GLLB-SC gives cubic dicalcium germanide (under biaxial strain of -1.5% in the (001) plane) a calculated bandgap energy of 1.34 eV.
r²SCANh predicts that YKSe2 in P-3m1 has a calculated bandgap energy of 2.97 eV.